DFT results

SnGe2Sb (P-3m1) / r2SCAN+rVV10 / density 6.20 g/cm³ / decomposition energy (negative if stable) 39 meV per atom / E_coh 3.56 eV/atom / density of states at the Fermi level 0.22 per eV per atom
ZnNi3S4 (Pca21, no. 29) / r2SCAN+rVV10 / density 4.84 g/cm³ / decomposition energy (negative if stable) 68 meV per atom / E_coh 4.14 eV/atom / density of states at the Fermi level 0.28 per eV per atom
Ag2ScRuO5 (P-1, no. 2) / r²SCAN / density 6.01 g/cm³ / decomposition energy (negative if stable) 55 meV per atom / E_coh 4.86 eV/atom
Heusler Rh2MnSn (Fm-3m) / r²SCAN / density 10.31 g/cm³ / E_coh 4.94 eV/atom / density of states at the Fermi level 0.29 per eV per atom
Mg2FeAlMo2O8 (Pmma) / r2SCAN+U / density 4.86 g/cm³
BiFe3O6 (Pna21, no. 33) / r2SCAN+U / density 6.47 g/cm³ / decomposition energy (negative if stable) 42 meV per atom
FeB2 (R-3m) / r²SCAN / density 5.49 g/cm³ / decomposition energy (negative if stable) 80 meV per atom / E_coh 5.78 eV/atom / density of states at the Fermi level 0.01 per eV per atom
Ca2RuO5 (P21/c, no. 14) / r²SCAN / density 4.49 g/cm³ / decomposition energy (negative if stable) 50 meV per atom / E_coh 5.25 eV/atom